Q: What does rev-vdW-DF2 give for CH<sub>3</sub>OH* → CH<sub>2</sub>OH* + H* on the Ni/Si-terminated NiSi(010) surface (lattice parameters b < a < c) (remark: not checked against measurements)?
A: The reaction energy (each species adsorbed separately) is -0.44 eV.

Q: What does RPBE//r2SCAN+rVV10 give for the reaction O-H* + SiMe3(NHSiMe3) → O-SiMe3* + SiMe3(NH2) (first ligand exchange) on α-cristobalite SiO<sub>2</sub>(101) with 4.9 single Si-OH groups per nm² (cell cross-section 1.63 nm² parallel to the surface) (remark: not checked against measurements)?
A: The adsorption energy before reaction (negative if bound) is 0.26 eV, the reaction energy (from the separated reactants to the separated products) is -0.55 eV, the reaction energy (from the separated reactants to the separated products, at the best site found) is -0.52 eV, the reaction energy (from the separated reactants to the adsorbed products, before desorption) is -0.12 eV and the desorption energy of the gaseous product is -0.43 eV.

Q: What does HSE06 ΔSCF on r2SCAN+rVV10 geometries give for a Cl atom (bonded to Al of the surface) of reacted AlMe2Cl (split into C2H6Al (on Al and O) and Cl (on Al)) on bare, unpassivated amorphous Al<sub>2</sub>O<sub>3</sub> (θ = 0.90 nm⁻²) (remark: not checked against measurements; one small patch, and a learned potential made the glass; other products may be lower)?
A: The core-level Cl 2p3/2 binding-energy shift (relative to Cl bonded to Al in gaseous AlMe2Cl) is -1.01 eV.

Task: estimate the DD-RSH-CAM result for a tantalum-for-hafnium substitution (TaHf) in triclinic ordered Hf<sub>0.5</sub>Zr<sub>0.5</sub>O<sub>2</sub> in P-1, no. 2 (alloy with ordered site occupancies) (remark: spin-orbit coupling matters here, and is left out; less sure for a partly filled d or f shell; a charge may not be stable; the carriers may be the host's own; this method missed its lab check).
Answer: transition level above valence band (-1/-2) 6.36 eV and transition level below conduction band (-1/-2) 0.16 eV

Task: estimate the HSE06 ΔSCF on r2SCAN+rVV10 geometries result for a C atom (in C2H2F3O2; bonded to 3 F and C) of reacted CF3COOH (turned into C2H2F3O2 (with H from the slab, on Si)) on Si<sub>0.5</sub>Ge<sub>0.5</sub>(100)-(2×1) with the dangling bond of every dimer atom saturated by one H (θ = 0.82 nm⁻²) (remark: one random arrangement of the alloy; other products may be lower).
Answer: core-level C 1s binding energy (from the vacuum level of the adsorbate-free surface, calibrated to one measured line) 297.26 eV

Q: What does LAK on r2SCAN geometries give for an O atom (bonded to 4 In at 2.17 to 2.28 Å) in amorphous In-Zn oxide (In:Zn = 5:1) (defect-free, quenched sample 1) (remark: such values missed their lab check; a learned potential made the glass)?
A: The quadrupole coupling C_Q of ¹⁷O is 2.74 MHz.

Q: What does HSE06 on r2SCAN geometries give for a Zn atom (bonded to 4 O; 2.50 Å from the defect) at interstitial H (charge +1; as a hydroxyl; nearest metals Zn at 2.4 Å, Zn at 2.5 Å, Zn at 2.6 Å, In at 2.7 Å and Zn at 2.8 Å) in amorphous InZnO_x (In/Zn = 1/3) (remark: such values missed their lab check; a learned potential made the glass; includes a lasting rearrangement of the glass)?
A: The quadrupole coupling C_Q of ⁶⁷Zn is 25.3 MHz.

Task: estimate the r2SCAN-D4//ωB97X-D3(BJ) result for the gas-phase dissociative ionization e⁻ + GeMe3(CH2tBu) → GeMe3⁺ + CH2tBu + 2 e⁻ (remark: not checked against measurements).
Answer: thermochemical threshold energy at 0 K 9.37 eV